Simulation summary

At the hybrid DFT (HSE06) level, a Sr-for-Ga substitution in monoclinic Ga2O3 (Wyckoff position 4i, 6-fold coordinated by O at 2.00 Å on average, Δμi = 0 for all elements (elemental references)) (remark: a lower state may be missing; not checked against measurements) shows a defect formation energy E^f for a mid-gap Fermi level of 1.21 eV, a favoured charge state with the Fermi energy at the middle of the band gap of -1 e, a formation energy E_f of the defect with charge +1 for a Fermi level at the top of the valence band of 2.20 eV, a formation energy E_f of the defect with charge 0 for a Fermi level at the top of the valence band of 2.42 eV and a formation energy E_f of the defect with charge -1 for a Fermi level at the top of the valence band of 3.32 eV.
According to r²SCAN-D4//ωB97X-D3(BJ), the gas-phase dissociative ionization e⁻ + P(NMe2)3 → P(NMe2)2⁺ + NMe2 + 2 e⁻ (remark: not checked against measurements) has a thermodynamic threshold (T = 0 K) of 8.13 eV.
At the DFT (r2SCAN) level, a Ga atom (bonded to 6 O; 3.44 Å from the defect) at an O vacancy (charge +2; the missing O was bonded to 2 In and 2 Ga; nearest metals Ga at 2.2 Å, In at 2.6 Å, In at 2.7 Å, Ga at 2.7 Å and Ga at 3.4 Å) in amorphous In-Ga-O with In:Ga = 2:1 (remark: such values missed their lab check; a learned potential made the glass) shows a C_Q (e²qQ/h) of ⁷¹Ga of 18.5 MHz and an EFG asymmetry parameter η of 0.85.
According to binary-encounter-Bethe (BEB) theory on Hartree-Fock orbitals with an ωB97M-V threshold, gaseous Rh(MeCp)2 (name: bis(methylcyclopentadienyl)rhodium) (remark: not checked against measurements; Hartree-Fock's electronic state may differ from DFT's) has a total electron-impact ionization cross section at 50 eV of 31.0 Å², a total electron-impact ionization cross section at 70 eV of 32.8 Å², a total electron-impact ionization cross section at 100 eV of 31.9 Å², a total electron-impact ionization cross section at 200 eV of 25.5 Å², a total electron-impact ionization cross section at 500 eV of 15.0 Å² and a total electron-impact ionization cross section at 1000 eV of 9.12 Å².
According to DFT (r2SCAN), Sn at the coincidence interface of Cu(111) with Ti(0001) (one solute atom per 0.66 nm², matched at 4:3 surface cells, rotated by 30°, Ti strained by -0.6% and -0.6%) (remark: not checked against measurements; an idealized interface, with no sites tried inside the Ti; the conductor would break within itself first) has an E_seg^FS, solute from a bulk substitutional site in Cu to the Cu fracture surface (negative = binding) of -1.51 eV.
According to DFT (r2SCAN), a Zn atom (bonded to 4 O; 3.82 Å from the defect) at an O vacancy holding two H (charge 0; as two H on metals; the missing O was bonded to 2 In and 1 Ga; nearest metals In at 1.8 Å, Ga at 1.8 Å, In at 2.3 Å, Ga at 3.1 Å and Ga at 3.2 Å) in amorphous In-Ga-Zn oxide (In:Ga:Zn = 1:3:2) (remark: not checked against measurements; a learned potential made the glass; with the core hole its sign may differ) has a ΔEB(Zn 1s, initial state) with respect to the pristine-film Zn average of -0.24 eV and an initial-state contribution to the Zn 1s binding energy shift, referenced to the same atom with no defect present of -0.03 eV.
At the a collision-limit estimate on r²SCAN-D4//PBE0-D3(BJ) level, the gas-phase reaction HfCl3I → HfCl3 + I (remark: not checked against measurements) shows a log10 of an upper bound on the high-pressure rate constant in s⁻¹ at 200 °C of -22.1, a log10 of an upper bound on the high-pressure rate constant in s⁻¹ at 300 °C of -15.3 and a log10 of an upper bound on the high-pressure rate constant in s⁻¹ at 400 °C of -10.6.
At the transition-state theory on HSE06-D3(BJ)//r²SCAN+rVV10 (no better than guessing on published processes) level, the initial uptake of Si2H6 with no inhibitor on bare Si(100), with buckled dimers (p(2×2)) versus amorphous Si3N4 with 4.3 NH2 and 4.3 NH per nm² (precursor at 10 Pa) (remark: r2SCAN+rVV10 missed its lab check on sticking probabilities; first steps on ideal surfaces, not a film's selectivity; one patch of a glass that a learned potential made; the slab has a lower form; this approach missed its lab check on selectivity; uptake on Si3N4 may be too low) shows a base-10 logarithm of the relative uptake rate on bare silicon versus Si3N4 at 400 °C of 8.2.
According to ωB97M(2)//PBE0-D3(BJ), the gas-phase reaction Ge(OiPr)4 + H2S → Ge(OiPr)3(SH) + iPrOH (remark: not checked against measurements) has a heat of reaction at 298 K (ΔH, negative if exothermic) of 2.0 kJ mol⁻¹.
At the RPBE on r²SCAN geometries level, Au at an W site in a-WN (site average) (remark: not checked against measurements; a learned potential made the glass; only 2 sites gave a value; sites were chosen for an easy hop of the host's atom) shows a jump barrier into an adjacent tungsten vacancy of 0.26 eV.
According to PBEsol + Boltzmann transport with electron-phonon scattering, CsCl-type MgRh in Pm-3m (remark: the same calculation in r2SCAN missed its lab check) has a phonon-limited electrical resistivity at 295 K of 4.98 uOhm cm and an electron mean free path at 295 K, ρλ/ρph of 15.3 nm.
According to r²SCAN+rVV10, Bi ad-cluster of 6 atoms on W(110) (most favorable lying-down configuration) has a shortest Bi-Bi bond length in the cluster of 3.34 Å, a shortest bond length to surface W of 2.79 Å, a Σq_Bader over the cluster atoms of -0.84 e, a net Hirshfeld spin moment of the cluster of 0.0 μ_B and an adhesion energy from a single-point free-cluster reference at the supported geometry (positive if bound) of 21.34 eV.
At the B2GP-PLYP-D3(BJ)//ωB97X-D3(BJ) level, the gas-phase ion-pair formation e⁻ + GeMe3I → GeMe3⁺ + I⁻ + e⁻ (remark: not checked against measurements) shows a thermodynamic threshold (T = 0 K) of 6.56 eV.
According to CCSD(T)//PBE0-D3(BJ), the gas-phase reaction Al(allyl)Me2 → AlMe2 + allyl (remark: not checked against measurements; the program warned about an electronic state) has a DH_298 (bond dissociation enthalpy) of 287.9 kJ mol⁻¹.
According to r²SCAN+rVV10, a pseudomorphic Au overlayer on Ta(110) (remark: this method missed its lab check on wetting) has a ΔEf (ML 1) per atom vs. unstrained bulk metal, negative for wetting of -0.81 eV, a formation energy per atom of monolayer 2 relative to the unstrained bulk metal of -0.18 eV, a formation energy per atom of monolayer 3 relative to the unstrained bulk metal of 0.08 eV, a change in surface energy on adding the first monolayer, relative to the bulk metal of -1.69 J/m2, an average energy per atom to desorb the whole first monolayer as free atoms of 4.63 eV and a subsurface burial energy of the first monolayer, per atom (negative if burial is favored) of 1.13 eV.
According to r²SCAN-D4//PBE0-D3(BJ), the gas-phase reaction SnMe3Et → SnMe3 + Et has a DH_298 (bond dissociation enthalpy) of 243.2 kJ mol⁻¹.
According to ωB97M-V//ωB97X-D3(BJ), the gas-phase electron-impact dissociative ionization e + Fe(CO)3(NH3) → Fe(CO)2(NH3)⁺ + CO + 2e (remark: not checked against measurements; far from the other functionals) has a thermodynamic threshold (T = 0 K) of 7.00 eV.
According to B3LYP-D4/C-PCM, the first transition state in the aqueous cleavage of the Si-O bond of Si(C2H5)(OH)2-OSiH3 (a cluster model of a low-k film or a silane's monolayer) by HF2⁻ (3 further explicit waters, etchant at 1 mol/L, associative path; at this point: Si-F forms) has an internuclear distance of the scissile Si–O bond to the leaving group of 1.684 Å, a magnitude of the imaginary frequency ν‡ of 139 1/cm, a length of the forming Si–F bond of 2.204 Å and a ∠(forming bond, bond to LG) of 171 deg.
According to a collision-limit estimate on ωB97M-V//PBE0-D3(BJ), the gas-phase reaction [Zn(NiPr2)2]2 → 2 Zn(NiPr2)2 (remark: not checked against measurements) has a log10 of an upper bound on the high-pressure rate constant in s⁻¹ at 200 °C of 11.9.
According to DFT (r2SCAN), a freestanding NW (wire axis ∥ [111], D = 0.94 nm) of NTi in Fm-3m (Ti27N27 per period, 54 atoms in total) (remark: not checked against measurements; magnetic here, unlike the bulk, perhaps spuriously) has an energy ΔE above the bulk crystalline phase (T = 0 K) of 0.769 eV/atom and an effective surface energy γ_eff at 0 K (excess energy per nominal area) of 3.06 J/m2.
According to DD-RSH-CAM, As in an interstitial position in 2H-S2W (remark: a lower state may be missing; this method missed its lab check) has a (+2/+1) double donor level above the valence band of 0.33 eV, a (+2/+1) double donor level below the conduction band of 1.29 eV, a (+1/−1) transition level above the valence band of 0.48 eV and a (+1/−1) transition level below the conduction band of 1.14 eV.
According to r²SCAN+rVV10, the reaction Ru(tmm)(CO)3 → Ru(tmm)(CO)3* (between the inhibitors; Ru(tmm)(CO)3 = tricarbonyl(trimethylenemethane)ruthenium) at a full inhibitor layer of (dimethylamino)trimethylsilane (bound by SiMe3(NMe2) → SiC5H14N* + ½ H2; 1.9 per nm²) on clean (0001) surface of ruthenium (supercell area of 1.57 nm²) (remark: not checked against measurements; the inhibitors move aside, over an unknown barrier) has an E(adsorbed products) − E(separated reactants) of -2.16 eV.
At the DD-PBE0 level, N occupying the oxygen site in underdense a-InGaZnO4 (ρ = 5.24 g cm⁻³) (on a host O site, original nearest neighbours Ga (1.82 Å), Ga (1.89 Å) and Zn (2.03 Å)) (remark: a learned potential made the glass; not checked against measurements, and a related check on crystals missed; a single hole may be bound too weakly; one site in one model) shows a (+1/0) donor level below the conduction band of 2.14 eV, a (0/−1) acceptor level below the conduction band of 1.26 eV, a (+1/0) donor level above the valence band of 1.46 eV and a (0/−1) acceptor level above the valence band of 2.35 eV.
At the hybrid DFT (HSE06) level, Be substitutional at the Sn site of freestanding single-layer 1T-SnS2 (remark: such sites, shapes and spins missed their lab check) shows a net magnetic moment from spin at q = 0 of 0.0 μ_B, a minimum Be–S distance for defect charge 0 of 2.07 Å, a Bader charge of the Be atom in charge state 0 of 1.65 e, a net magnetic moment from spin at q = -1 of 1 μ_B, a minimum Be–S distance for defect charge -1 of 2.12 Å and a Bader charge of the Be atom in charge state -1 of 1.66 e.